First-principles data

formula  symmetry  method  result
cubic Ti6AlSnC2  Fm-3m  PBEsol+DMFT  largest lasting moment of a d shell in the paramagnet 0.154 μB; largest instantaneous moment of a d shell 1.614 μB; mass enhancement of the quasiparticles 1.214
tetragonal V2CrCo9  P4/mmm  PBEsol+DMFT  largest lasting moment of a d shell in the paramagnet 0.257 μB; largest instantaneous moment of a d shell 2.042 μB; mass enhancement of the quasiparticles 1.505
cubic LiVRuSi  F-43m  PBEsol+DMFT  largest lasting moment of a d shell in the paramagnet 0.062 μB; largest instantaneous moment of a d shell 1.829 μB
monoclinic TiTaO4  P2/c  PBEsol+DMFT  largest lasting moment of a d shell in the paramagnet 0.834 μB; largest instantaneous moment of a d shell 1.325 μB; mass enhancement of the quasiparticles 3.923